Within r2SCAN, CdCr2Se3S (Imm2) is found to have an electron DOS mass mde of 0.55 mₑ, an effective conduction band density of states (300 K) of 1e+19 cm^-3, a ΔE to next CB (same spin) of 0.08 eV, a spin splitting between the conduction band edges of 0.09 eV, a hole effective mass mh* of 2.8 mₑ and a density-of-states mass md* for holes of 3.3 mₑ. Within r2SCAN+rVV10, AlNS2Cl4 (Pnma) is found to have an electron DOS mass mde of 14 mₑ, an effective conduction band density of states (300 K) of 1.3e+21 cm^-3, an energy offset of the second conduction band from the first of 0.00 eV, a hole effective mass mh* of 3.5 mₑ, a density-of-states mass md* for holes of 6.9 mₑ and a valence-band effective DOS at room temperature of 4.6e+20 cm^-3. VTe4 (P4/mcc) was studied in r2SCAN+rVV10, where its electron DOS mass mde equals 1.3 mₑ, its effective conduction band density of states (300 K) equals 3.5e+19 cm^-3, its ΔE to next CB (same spin) equals 0.47 eV, its hole effective mass mh* equals 0.46 mₑ, its density-of-states mass md* for holes equals 4.2 mₑ and its valence-band effective DOS at room temperature equals 2.2e+20 cm^-3. Within r2SCAN+rVV10, Rb3La2NpS6 (C2/m) is found to have an electron DOS mass mde of 1.4 mₑ, an effective conduction band density of states (300 K) of 4.3e+19 cm^-3, a ΔE to next CB (same spin) of 0.23 eV, a hole effective mass mh* of 29 mₑ, a density-of-states mass md* for holes of 13 mₑ and a valence-band effective DOS at room temperature of 1.2e+21 cm^-3. Within r2SCAN+rVV10, RbCoNpS3 (P21/m) is found to have an electron DOS mass mde of 4.5 mₑ, an effective conduction band density of states (300 K) of 2.4e+20 cm^-3, a ΔE to next CB (same spin) of 0.31 eV, a hole effective mass mh* of 5.4 mₑ, a density-of-states mass md* for holes of 5.1 mₑ and a valence-band effective DOS at room temperature of 2.9e+20 cm^-3. GeAs2Se4 (R-3m) was studied in r2SCAN+rVV10, where its electron DOS mass mde equals 0.50 mₑ, its effective conduction band density of states (300 K) equals 8.9e+18 cm^-3, its energy offset of the second conduction band from the first equals 0.23 eV, its hole effective mass mh* equals 0.33 mₑ, its density-of-states mass md* for holes equals 1.7 mₑ and its valence-band effective DOS at room temperature equals 5.7e+19 cm^-3. Within r2SCAN+U, Li4V5O10 (P1) is found to have an electron DOS mass mde of 12 mₑ, an effective conduction band density of states (300 K) of 1.1e+21 cm^-3, a ΔE to next CB (same spin) of 0.09 eV, a density-of-states mass md* for holes of 22 mₑ, a valence-band effective DOS at room temperature of 2.7e+21 cm^-3 and a separation of the two highest valence bands in the VBM spin channel of 0.01 eV. AgZnNiF6 (C2/c) was studied in r2SCAN+U, where its electron DOS mass mde equals 3.0 mₑ, its effective conduction band density of states (300 K) equals 1.3e+20 cm^-3, its ΔE to next CB (same spin) equals 0.15 eV, its spin splitting between the conduction band edges equals 3.44 eV, its hole effective mass mh* equals 5.1 mₑ and its density-of-states mass md* for holes equals 4.8 mₑ.